Computed values

| formula | symmetry | experiment | theory | remark | result |
|---|---|---|---|---|---|
| LiNiF4 | I41md | - | r2SCAN | - | maximum magnetic moment on an individual atom 0.90 μ_B; saturation magnetic polarisation J_s 0.19 T; energy advantage of parallel spin alignment over the best alternative arrangement 5 meV per magnetic atom |
| La3NiO6 | P2/m | - | r²SCAN+U | the magnetic order is undecided | maximum magnetic moment on an individual atom 0.92 μ_B; saturation magnetic polarisation J_s 0.08 T; energy advantage of parallel spin alignment over the best alternative arrangement 0.0 meV per magnetic atom |
| Sr2Fe4GeP3 | Amm2 | - | r2SCAN | - | maximum magnetic moment on an individual atom 2.48 μ_B; saturation magnetic polarisation J_s 0.00 T; modulus of the electron spin polarization P(E_F) 0.0 %; energy advantage of parallel spin alignment over the best alternative arrangement -178 meV per magnetic atom |
| VO2 | P21/c | - | PBE | - | maximum magnetic moment on an individual atom 0.83 μ_B; saturation magnetic polarisation J_s 0.42 T; modulus of the electron spin polarization P(E_F) 100 %; energy advantage of parallel spin alignment over the best alternative arrangement 22 meV per magnetic atom |
| Tm3Co4Ni3B2 | R3m | - | PBE | 4f moments left out | maximum magnetic moment on an individual atom 0.45 μ_B; saturation magnetic polarisation J_s 0.06 T; modulus of the electron spin polarization P(E_F) 46 %; energy advantage of parallel spin alignment over the best alternative arrangement 2.9 meV per magnetic atom |
| Cs2Pd3ZrF12 | R-3m | - | r2SCAN | - | maximum magnetic moment on an individual atom 1.39 μ_B; saturation magnetic polarisation J_s 0.07 T; energy advantage of parallel spin alignment over the best alternative arrangement -35 meV per magnetic atom |
| tau-MnAl | - | MnAl (phase not stated): saturation magnetisation 0.704 T; MnAl (τ, P4/mmm): ordered moment 1.94 μB (for Mn) | r2SCAN | - | maximum magnetic moment on an individual atom 3.16 μ_B; saturation magnetic polarisation J_s 0.00 T; modulus of the electron spin polarization P(E_F) 0.0 %; energy advantage of parallel spin alignment over the best alternative arrangement -47.6 meV per magnetic atom |
| EuNi5H3 | P6mm | - | r2SCAN | - | maximum magnetic moment on an individual atom 6.55 μ_B; saturation magnetic polarisation J_s 0.00 T; modulus of the electron spin polarization P(E_F) 0.0 % |
| Ag4Fe2Cr2O11 | P321 | - | r²SCAN+rVV10 | - | maximum magnetic moment on an individual atom 3.46 μ_B; saturation magnetic polarisation J_s 0.00 T; energy advantage of parallel spin alignment over the best alternative arrangement -414 meV per magnetic atom |
| TlRuO3 | R-3 | - | r2SCAN | - | maximum magnetic moment on an individual atom 1.35 μ_B; saturation magnetic polarisation J_s 0.00 T; energy advantage of parallel spin alignment over the best alternative arrangement -253 meV per magnetic atom |
| FeAlO(PO4) | P21/c | - | r²SCAN+U | the magnetic order is undecided | maximum magnetic moment on an individual atom 3.41 μ_B; saturation magnetic polarisation J_s 0.00 T; energy advantage of parallel spin alignment over the best alternative arrangement 0.0 meV per magnetic atom |
| Li3Fe5S8 | P1 | - | r2SCAN | - | maximum magnetic moment on an individual atom 3.44 μ_B; saturation magnetic polarisation J_s 0.11 T; energy advantage of parallel spin alignment over the best alternative arrangement -314 meV per magnetic atom |